Computed values

HSE06 gives LuInGa2O6 (space group Cm) a calculated E_g^dir of 3.494 eV.

HSEsol predicts that α-cristobalite-like CO2 (space group P41212) has a calculated E_g^dir of 9.090 eV.

PBE0@PBE gives MgZnW2O8 (space group P2) a calculated E_g^dir of 5.599 eV.

GW (G0W0 from PBE) gives rock-salt ZnO a calculated E_g^dir of 3.400 eV. Experimentally, ZnO (P63mc) has a band gap of 3.44 eV (0 K, direct).